r2SCAN gives Ti4CoNiAl5 (Pm, No. 6) (-1% biaxial strain in the (010) plane) a density of states within about 0.4 eV of the Fermi energy of 0.543 states/eV per atom, an E_strained − E_unstrained of 2.418 meV/atom and an avg. in-plane stress (+ = tension) of -2.611 GPa.

WC predicts that Sr2RuCuZn6 (C2/m, No. 12) (+2% biaxial strain in the (001) plane) has a density of states within about 0.2 eV of the Fermi energy of 0.452 states/eV per atom.

MACE-MPA-0 (machine-learned potential) predicts that MnFe2Pt9 (P4/mmm, No. 123) (remark: not the ground state) has an elastic stiffness coefficient c44 of 113.5 GPa, a Poisson's ratio (Hill) of 0.327, a vL (polycrystal) of 4.549 km s⁻¹, an aggregate shear-wave velocity VS of 2.306 km s⁻¹ and an elastic-constant Debye temperature TD of 311.6 K.

EAM (force field) predicts that W5Mo7 (P2/m, No. 10) (remark: without LO-TO splitting) has a highest Γ-point phonon frequency of 274 cm^-1.

PET-OMAD-S (machine-learned potential) predicts that HgZn4S2Te3 (R3m, No. 160) (-1% biaxial strain in the (0001) plane) has an E_strained − E_unstrained of 1.575 meV/atom and an avg. in-plane stress (+ = tension) of -0.987 GPa.

MACE-MPA-0 (machine-learned potential) gives Au2Co2TeO6 (C2/m, No. 12) (remark: without LO-TO splitting) a highest Γ-point phonon frequency of 584 cm^-1.

r2SCAN predicts that AlNi (C2/m, No. 12) (-3% biaxial strain in the (001) plane) has a cell length a of 11.18 Å, a unit cell dimension b of 3.831 Å, a cell length c of 6.644 Å, a density of 5.859 g/cc, an average nearest-neighbor distance of 2.356 Å and a minimum first-shell distance around Ni of 2.320 Å. In experiments on unstrained AlNi (B2, Pm-3m), the density is 5.9 g/cm³ (approximate).

r2SCAN predicts that Rh2Pt3Cu2 (R3m, No. 160) (at 4 GPa) has a V/N of 14 Å3/atom.

LDA gives Ti2Ir2CoCuAl2 (P-4m2, No. 115) (spins 120° spiral) a net spin moment of 0.0 Bohr magnetons per atom.

r2SCAN+D3(BJ) gives C9H3I2NO2S (C2/c, No. 15) a density of 2.724 g/cc, an average nearest-neighbor distance of 1.364 Å, a cell length a of 19.17 Å, a unit cell dimension b of 6.190 Å, a cell length c of 19.48 Å and a β (conventional cell) of 110.9 degrees.

SevenNet-l3i5 (machine-learned potential) gives Y3Si2C2 (I4/mmm, No. 139) an isotropic shear modulus μ (Hill approximation) of 48.94 GPa, a Hill Young's modulus EH of 126.6 GPa, an elastic stiffness coefficient c11 of 159.8 GPa, an elastic stiffness coefficient c12 of 75.27 GPa, an elastic stiffness coefficient c13 of 63.75 GPa and an elastic stiffness coefficient c33 of 196.0 GPa.

PBEsol gives Sc2AsSb (Imma) a V/N of 22 Å3/atom.

OFR2 predicts that Cr3Te2Se2 (C2/m, No. 12) (no spin) has a density of states within about 0.4 eV of the Fermi energy of 1.138 states/eV per atom.

HSE06 predicts that Cu3SbSe4 (Pmm2) has a density of states within about 0.4 eV of the Fermi energy of 0.343 states/eV per atom.

r2SCAN gives PtZn7 (Fm-3m) (+1.5% biaxial strain in the (110) plane, other dimensions held) an average nearest-neighbor distance of 2.706 Å, a minimum first-shell distance around Pt of 2.706 Å and a distance from Pt to its farthest first-shell neighbor of 2.747 Å.

BEEF-vdW gives lithium ytterbium oxide (LiYbO2) (R-3m, No. 166) a bulk modulus of 92 GPa.

PBEsol gives In2Al2P3Sb (Cm, No. 8) an enthalpy of formation of -0.3 eV per atom.

PET-OMAD-S (machine-learned potential) gives Sr4CaCu (P4/mmm, No. 123) a V/N of 40 Å3/atom.

HSE06 gives BaNiO2 (P3_121, No. 152) a theoretical band gap Eg of 2.6 eV.

MS0 predicts that PbLaFeSnO6 (Pc, No. 7) (remark: not the ground state) has a largest on-site spin moment of 4.138 μ_B.

PBEsol predicts that W2Ru7Ni (P3m1, No. 156) has a density of 13.86 g/cc, an average nearest-neighbor distance of 2.621 Å, a cell length a of 2.708 Å, a cell length c of 21.39 Å and an average distance from the Ni site to its 12 nearest neighbors of 2.649 Å.

HSE06 predicts that Hf3NbO8 (Cmmm, No. 65) (-2% uniaxial strain along [001]) (remark: doubtful: a missing or small moment may come from starting with too little spin, or none) has a theoretical band gap Eg of 0.0 eV.

PET-MAD-S 1.6 (machine-learned potential) predicts that Sr2YBiO2Te3 (Cm, No. 8) (-1.2% biaxial strain in the (001) plane) has an E_strained − E_unstrained of 2.102 meV/atom and an avg. in-plane stress (+ = tension) of -1.010 GPa.

AM05 gives BaAs3 (C2/m, No. 12) (+2% uniaxial strain along [001], other dimensions held) a density of states within about 0.2 eV of the Fermi energy of 0.120 states/eV per atom, an E_strained − E_unstrained of 2.076 meV/atom and a uniaxial stress (tension positive) of 1.142 GPa.